Calculations on an O atom (of a hydroxyl; neighbours Ga at 1.91 Å (which has 5 O), Zn at 2.38 Å (5 O), In at 2.44 Å (4 O); H at 0.988 Å; 0.99 Å from the defect) at interstitial H (charge -1; as a hydroxyl; nearest metals Ga at 2.4 Å, Ga at 2.5 Å, Zn at 2.6 Å, Zn at 2.7 Å and In at 2.8 Å) in amorphous In-Ga-Zn oxide (In:Ga:Zn = 1:3:2) with LAK on r²SCAN geometries (remark: such values missed their lab check; a learned potential made the glass; metals trap two of the electrons, and in HSE06 such forms are almost never as stable as charge +1; the sign means little, as η is near 1) yield a quadrupole coupling C_Q of ¹⁷O of -4.74 MHz and a field-gradient asymmetry η of 0.89. Calculations on an O atom (bonded to 1 In, 2 Ga and 1 Zn; 2.70 Å from the defect) at an O vacancy holding two H (charge 0; as two H on metals; the missing O was bonded to 1 In, 1 Ga and 1 Zn; nearest metals Ga at 1.9 Å, Zn at 2.3 Å, In at 2.5 Å, Ga at 2.8 Å and Ga at 3.1 Å) in glassy InGaZnO₄ with LAK on r²SCAN geometries (remark: such values missed their lab check; a learned potential made the glass; includes a lasting rearrangement of the glass) yield a quadrupole coupling C_Q of ¹⁷O of 3.01 MHz. With r²SCAN, we obtain for an O atom (bonded to 2 In and 2 Zn at 1.94 to 2.40 Å) in amorphous In-Zn oxide (In:Zn = 1:3) (defect-free, quenched sample 2) (remark: such values missed their lab check; a learned potential made the glass; the sign means little, as η is near 1) a quadrupole coupling C_Q of ¹⁷O of -1.41 MHz and a field-gradient asymmetry η of 0.94. Calculations on an O atom (bonded to 4 In at 2.19 to 2.36 Å) in amorphous In-Ga-O with In:Ga = 3:1 (quenched structure 1, no defects) with HSE06 on r²SCAN geometries (remark: such values missed their lab check; a learned potential made the glass) yield a quadrupole coupling C_Q of ¹⁷O of -1.90 MHz. Calculations on an O atom (bonded to 4 In at 2.14 to 2.20 Å) in amorphous In-Ga-Zn-O (In:Ga:Zn = 3:1:1) (quenched structure 1, no defects) with r²SCAN with semicore states (remark: such values missed their lab check; a learned potential made the glass) yield a quadrupole coupling C_Q of ¹⁷O of -2.40 MHz. With r²SCAN, we obtain for an O atom (bonded to 4 Zn at 1.90 to 2.05 Å) in amorphous In-Ga-Zn-O (In:Ga:Zn = 1:1:2) (quenched structure 5, no defects) (remark: such values missed their lab check; a learned potential made the glass) a quadrupole coupling C_Q of ¹⁷O of -0.83 MHz and a field-gradient asymmetry η of 0.63. Calculations on an O atom (bonded to 1 Ga and 3 Zn; 3.32 Å from the defect) at an O vacancy holding two H (charge 0; as two H on metals; the missing O was bonded to 1 Ga and 3 Zn; nearest metals Ga at 1.9 Å, Zn at 2.0 Å, Zn at 2.0 Å, Zn at 2.3 Å and Ga at 3.4 Å) in amorphous In-Ga-Zn-O (In:Ga:Zn = 1:3:6) with HSE06 on r²SCAN geometries (remark: such values missed their lab check; a learned potential made the glass) yield a quadrupole coupling C_Q of ¹⁷O of -3.09 MHz. Calculations on an O atom (bonded to 4 In at 2.06 to 2.28 Å) in amorphous In-Ga-Zn-O (In:Ga:Zn = 4:1:1) (quenched structure 2, no defects) with r²SCAN (remark: such values missed their lab check; a learned potential made the glass; the sign means little, as η is near 1) yield a quadrupole coupling C_Q of ¹⁷O of 2.49 MHz and a field-gradient asymmetry η of 0.90.